Calculated properties

formula & space group & system & theory & result \\
\hline
NbMoGe2Si2 & Pm & +0.75% biaxial strain in the (001) plane & PET-OMat-S (machine-learned potential) & total energy per atom referenced to zero strain 1.699 meV per atom; mean biaxial stress (tension positive) 2.249 GPa \\
ordered Mg0.5Zn0.5O & P3m1 & - & PBEsol+D3 & volume 11.8 Å^3/atom \\
CoPtPdNi & Pm & +1% biaxial strain in the (001) plane & PBEsol & total magnetic moment per atom 0.83 μB per atom \\
Al3P3N8 & P-6 & at 15 GPa & LDA & a-axis lattice constant 7.558 Å; c-axis lattice parameter 2.799 Å; D_calc 3.429 g cm⁻³; mean nearest-neighbour (NN) spacing 1.632 Å; ⟨d⟩ from the P site to its 4 NNs 1.640 Å \\